Computed values

1. monoclinic MgZr$_{2}$N [C2/m]: PET-OMat-S (machine-learned potential) (remark: doubtful) bulk modulus K 83 GPa
2. CaAs4 [P21/c]: PET-OMAD-S+D3(BJ) (machine-learned potential) bulk modulus K 43 GPa
3. tetragonal Ca$_{5}$CrNi$_{2}$O$_{8}$ [P4/mmm]: SevenNet-0 (machine-learned potential) bulk modulus K 129 GPa
4. Cs2InH5 [P4/mmm]: DFT-PBEsol bulk modulus K 17 GPa
5. tetragonal CeSc$_{2}$In$_{3}$ [P4/mmm]: DFT-PBEsol bulk modulus K 68 GPa
6. LaAgGa2Al [I-4m2]: DFT-PBEsol bulk modulus K 87 GPa
7. monoclinic HgGeZn$_{2}$Te$_{4}$ [C2/m]: PET-OMAD-S (machine-learned potential) bulk modulus K 56 GPa
8. trigonal WHfSi$_{3}$C$_{5}$ [P3m1]: PET-OMat-S (machine-learned potential) bulk modulus K 185 GPa
9. TaHg3 [P-6m2]: DFT-HSE06 bulk modulus K 102 GPa
10. tetragonal BeFeSi [I4mm]: SevenNet-l3i5+D3(BJ) (machine-learned potential) bulk modulus K 178 GPa
11. hexagonal SrIn [P6$_{3}$/mmc]: DFT-PBEsol bulk modulus K 21 GPa
12. rhombohedral Cu$_{3}$AgAl$_{4}$O$_{8}$ [R$\bar{3}$m]: DFT-HSE06 bulk modulus K 179 GPa